Simulation summary

KZnSb(11-20) [P-6m2], 11.2 Å slab; HSE06; nearest-neighbor distance averaged over all atoms 2.855 Å; film thickness t from the outermost nuclear positions 9.546 Å; shortest interatomic distance 2.478 Å
V3Mo, film with its surfaces parallel to the (100) planes, approximately 9 Å thick, {100} in cubic notation, with niobium replacing the outermost vanadium; PBEsol; nearest-neighbor distance averaged over all atoms 2.539 Å; z_max − z_min of the atomic positions 7.734 Å; nearest-neighbor distance between a substituted site and the rest of the film 2.477 Å
ZrTiPd2 [P4/mmm], (110) surface, 13.0 Å film; r²SCAN; nearest-neighbor distance averaged over all atoms 2.687 Å; film thickness t from the outermost nuclear positions 11.18 Å; shortest interatomic distance 2.525 Å
Zr3Zn2O(001) [P4132], 3.6 Å slab; r²SCAN; nearest-neighbor distance averaged over all atoms 2.269 Å; film thickness t from the outermost nuclear positions 2.855 Å; shortest interatomic distance 2.038 Å
Mg8La(110) [I4/mmm], 6.8 Å slab; r²SCAN; nearest-neighbor distance averaged over all atoms 3.183 Å; film thickness t from the outermost nuclear positions 4.723 Å; shortest interatomic distance 3.084 Å
Sr3Al2Ge2, film with its surfaces parallel to the (010) planes, ca. 7 Å thick, outermost aluminum exchanged for tin; PBEsol; nearest-neighbor distance averaged over all atoms 2.874 Å; z_max − z_min of the atomic positions 6.232 Å; nearest-neighbor distance between a substituted site and the rest of the film 2.651 Å
YMoN3(110) [P21/m], 11.9 Å slab; HSE06; nearest-neighbor distance averaged over all atoms 1.916 Å; film thickness t from the outermost nuclear positions 10.68 Å; shortest interatomic distance 1.715 Å
Sc4HfN4(10-11) [R-3m], 5.5 Å slab; PBEsol; nearest-neighbor distance averaged over all atoms 2.066 Å; film thickness t from the outermost nuclear positions 4.618 Å; shortest interatomic distance 2.014 Å
Ba4CaTe5, film with its surfaces parallel to the (11-20) planes, approximately 10 Å thick, {110} in cubic notation, with lead replacing the outermost barium; PBEsol; nearest-neighbor distance averaged over all atoms 3.078 Å; z_max − z_min of the atomic positions 7.347 Å; nearest-neighbor distance between a substituted site and the rest of the film 2.988 Å
NiPt [I41/amd], (001) surface, 5.7 Å film; PBEsol; nearest-neighbor distance averaged over all atoms 2.566 Å; film thickness t from the outermost nuclear positions 3.765 Å; shortest interatomic distance 2.544 Å
ZrSnS4 [Cm], nanosheet, 2-layer-thick film; HSE06+D3; nearest-neighbor distance averaged over all atoms 2.545 Å; z_max − z_min of the atomic positions 9.059 Å; avg. interlayer spacing 6.149 Å
IrPtGe4, film with its surfaces parallel to the (110) planes, ca. 8 Å thick, outermost iridium exchanged for palladium; PBEsol; nearest-neighbor distance averaged over all atoms 2.546 Å; z_max − z_min of the atomic positions 6.432 Å; nearest-neighbor distance between a substituted site and the rest of the film 2.510 Å
Sc2RuCo [Fm-3m], (110) surface, 4.4 Å film; r²SCAN; nearest-neighbor distance averaged over all atoms 2.575 Å; film thickness t from the outermost nuclear positions 2.561 Å; shortest interatomic distance 2.568 Å
Heusler DyPd2Sn(110), 7.1 Å slab; PBEsol; nearest-neighbor distance averaged over all atoms 2.792 Å; film thickness t from the outermost nuclear positions 5.074 Å; shortest interatomic distance 2.711 Å
La3Cu(100) [Imm2], 9.0 Å slab; r²SCAN; nearest-neighbor distance averaged over all atoms 3.002 Å; film thickness t from the outermost nuclear positions 7.487 Å; shortest interatomic distance 2.897 Å
Mg2TaN3(110) [C2/c], 9.9 Å slab; HSE06; nearest-neighbor distance averaged over all atoms 1.984 Å; film thickness t from the outermost nuclear positions 8.849 Å; shortest interatomic distance 1.861 Å